Computed values

Within r2SCAN+rVV10, the reaction GeH4(g) → GeH3* + H* (dissociative adsorption) at two top atoms that face each other across a trough (bare Si and bare Si) on otherwise H-covered Si(110) (1.25 nm² cell) is found to have a ZPE shift of the initial-state adsorption energy (before reaction) of 0.02 eV and a ΔZPE of reaction (separated reactants → product) of 0.05 eV.

The etch step (*Ge)2GeI2 + I2(g) → (*Ge)GeI3 + *GeI (I2 breaking the Ge-Ge back bond; once the site has reacted with 1 HI) on Ge(111) with one H on each top Ge atom (simulation cell with a 1.25 nm² cross-section parallel to the surface) was studied in r2SCAN+rVV10, where its zero-point energy change upon adsorption prior to reaction equals 0.01 eV.